Simulation summary

A 2D sheet of MgP2ZrS6 (with the lattice vectors of MgP2TiS6) was studied in DFT (PBEsol) (remark: doubtful: the cells may be in different spin or electronic states, so their differences needn't come from the stated change), where its vacuum work function equals 4.2 eV.
Within revPBE+D3(BJ), a 2D sheet of PTeAsSe2 (uniaxially strained in-plane by +3%, normal to a shortest lattice vector) is found to have a vacuum work function of 4.5 eV.
A 2D sheet of GeBiGaTe4 (with the lattice vectors of GeBiSbTe4) was studied in DFT (PBEsol) (remark: doubtful), where its vacuum work function equals 5.0 eV.
Within DFT (PBEsol), a sheet of NbMoTe4 is found to have a vacuum work function of 5.0 eV.
Within PW91+SOC, a 2D sheet of NbSnS4 is found to have a vacuum work function of 6.1 eV.
A sheet of Ti3SnSe8 was studied in DFT (PBEsol), where its vacuum work function equals 5.3 eV.
Within DFT (PBE), a 2D sheet of NiO (with the lattice vectors of SnO) is found to have a vacuum work function of 5.2 eV.
A 2D sheet of BiNbSe4 (uniaxially strained in-plane by +1.5%, normal to a shortest lattice vector) was studied in HSEsol, where its vacuum work function equals 5.8 eV.
A 2D sheet of CuClBr was studied in DFT (PBEsol) (remark: doubtful), where its vacuum work function equals 6.1 eV.
Within DFT (PBE), a 2D sheet of ZrPbPBr (isotropic in-plane strain of +1.6%) is found to have a vacuum work function of 4.2 eV.
Within DFT (PBEsol), a 2D sheet of NiTe (remark: doubtful) is found to have a vacuum work function of 4.4 eV.
A sheet of WS2 (+3% biaxial strain in its plane) was studied in DFT (PBE), where its vacuum work function equals 5.8 eV.